Simulation summary

calcium vanadium oxide Ca₃V₅O₁₂ (space group R-3c, #167) by r2SCAN+U => surface oxygen vacancy formation energy 3.52 eV
Sc₅Mo₂ intermetallic (space group C2/m, #12) by r2SCAN => net magnetization 0.0 μB/atom
BiAu3(NO2)4(NO3)16 (space group P-1) by HSE06+D3 => theoretical band gap 3.5 eV
perovskite calcium tantalum oxynitride by HSE06 => theoretical band gap 1.9 eV [observed: optical gap 2.48 eV (powder, 298 K, approximate absorption onset, UV-Vis reflectance)]
Mg₄AgIn₇ intermetallic (space group C2/m, #12) by r2SCAN+rVV10 => incompressibility 52 GPa
Fe₈Ga intermetallic (space group I4/mmm, #139) by r2SCAN => maximum local magnetic moment 2.78 μ_B, μ_0M_s 2.26 T, magnitude of the spin polarization at the Fermi level 40 %, energy of the lowest non-ferromagnetic order relative to the ferromagnetic state 218 meV per magnetic atom
zirconium copper germanide Zr₂CuGe₂ (space group C2/m, #12) by r2SCAN => volume 17 Å³/atom
D022 TaAl3 (space group I4/mmm), (112) surface by r2SCAN => r2SCAN energy change on adsorption of H₂ without dissociation -0.90 eV
Br4 Rb1 S1 Ta1 (space group C2, #5) by HSE06+D3 => net magnetization 0.0 μB/atom
SrInBi₂ intermetallic (space group P4/nmm, #129), (100) surface plane by r2SCAN+rVV10 (remark: perhaps lowered by a distortion) => surface energy per unit area 0.4 J/m²
radium vanadium oxide Ra₃V₄O₁₃ (space group C2/c, #15), (20-1) surface plane by r2SCAN => ionization energy (IE) calculated with a semilocal XC functional 7.64 eV, semilocal EA 4.28 eV
HfAs2 (space group Pnma), (210) surface by r2SCAN => r2SCAN energy change on adsorption of H₂O without dissociation -1.07 eV
Eu2SiO4 (space group P21/c) by r2SCAN => formation energy per atom -3.2 eV per atom
copper(I) orthovanadate (space group I-42m, #121) by a fit to the RPA's screening (on r2SCAN's bands) => screening wave vector 1.37 Å⁻¹
Tb₂FeCo₃ intermetallic (space group R-3m, #166), (21-31) surface plane by r2SCAN => surface energy per unit area 1.6 J/m²
As4 Co3 Mg3 O16 (space group P-1, #2) by r2SCAN+U => modulus of rigidity (G) 63 GPa, Young's modulus E 161 GPa
Zr16AlSi7 (space group I422) by r2SCAN => modulus of rigidity (G) 90 GPa, Young's modulus E 218 GPa
Ba2 O8 Pb1 Sb2 (space group R-3m, #166) by HSE06 => bulk modulus calculated with the HSE06 hybrid functional 73 GPa, G_HSE06 22 GPa, modulus of elasticity (HSE06) 60 GPa
calcium nickel boride Ca₂NiB (space group P-6m2, #187) by r2SCAN => volume 19 Å³/atom
Y₂ThCo intermetallic (space group Pnma, #62) by r2SCAN (remark: the magnetic order is undecided) => maximum local magnetic moment 0.09 μ_B, μ_0M_s 0.09 T, magnitude of the spin polarization at the Fermi level 26 %, energy of the lowest non-ferromagnetic order relative to the ferromagnetic state 4 meV per magnetic atom
scandium manganese aluminum carbide Sc₂Mn₄Al₃C₃ (space group C2/c, #15) by r2SCAN+rVV10 (remark: the magnetic order is undecided) => net magnetization 0.1 μB/atom
scandium tungsten molybdenum nitride Sc₁₅W₁₆MoN₄₈ (space group P1, #1) by HSE06 => theoretical band gap 1.1 eV
G-phase Zr₆Co₁₆Ge₇ by r2SCAN => incompressibility 175 GPa
barium beryllium nitride Ba₂BeN₂ (space group I4/mmm, #139) by r2SCAN => crystallographic density D_x 5.06 g/cm^3, decomposition energy ΔE_d (compound minus competing phases) 30 meV/atom, cohesive energy per atom 4.35 eV per atom